AgKF2 [No. 194], ε_biax = +3% in the (11-20) plane, all other strains zero / r²SCAN+D3(BJ) / strain-induced change in total energy 10.34 meV per atom / direction-averaged in-plane stress σip (positive for tension) 3.217 GPa
SiGe [No. 187], biaxial ε∥ = +0.5%, (0001) plane / PBEsol / strain-induced change in total energy 0.655 meV per atom / direction-averaged in-plane stress σip (positive for tension) 0.995 GPa
brookite TiO2 [Pbca], +1.6% uniaxial strain along [001], other dimensions held / PET-OMat-S+D3(BJ) (machine-learned potential) / strain-induced change in total energy 2.383 meV per atom / stress along the uniaxial loading direction (positive for tension) 4.361 GPa
AlBN2 [No. 115], [100] axis strained uniaxially by -1.5% / SCAN+rVV10 / strain-induced change in total energy 3.364 meV per atom / stress along the uniaxial loading direction (positive for tension) -8.755 GPa
ZnMgSe2 [No. 115], biaxial ε∥ = +2.25%, (001) plane / r²SCAN / strain-induced change in total energy 4.547 meV per atom / direction-averaged in-plane stress σip (positive for tension) 1.345 GPa
AlBNP [Pmc21], +1% biaxial strain in the (001) plane / PBEsol / strain-induced change in total energy 2.377 meV per atom / direction-averaged in-plane stress σip (positive for tension) 3.293 GPa
AgSrO2 [No. 12], [001] axis strained uniaxially by -1.2% / PBEsol / strain-induced change in total energy 0.609 meV per atom / stress along the uniaxial loading direction (positive for tension) -1.075 GPa
SnSi6C [No. 111], ε_biax = +2.4% in the (001) plane, all other strains zero / BLYP / strain-induced change in total energy 12.47 meV per atom / direction-averaged in-plane stress σip (positive for tension) 4.046 GPa
BeTe [No. 136], [110] axis strained uniaxially by -1% / GFN1-xTB (tight binding) / strain-induced change in total energy 0.780 meV per atom / stress along the uniaxial loading direction (positive for tension) -1.110 GPa
InScN2 [No. 156], [1-100] axis strained uniaxially by -1.5% / PET-OMat-S (machine-learned potential) / strain-induced change in total energy 1.527 meV per atom / stress along the uniaxial loading direction (positive for tension) -2.135 GPa
cubic SrCl2, biaxial ε∥ = -1.5%, (001) plane / PET-MAD-S 1.6+D3(BJ) (machine-learned potential) / strain-induced change in total energy 3.558 meV per atom / direction-averaged in-plane stress σip (positive for tension) -1.383 GPa
WFr2OCl5 [No. 107], ε_biax = +3% in the (001) plane, all other strains zero / PET-MAD-S 1.6 (machine-learned potential) / strain-induced change in total energy 4.412 meV per atom / direction-averaged in-plane stress σip (positive for tension) 0.733 GPa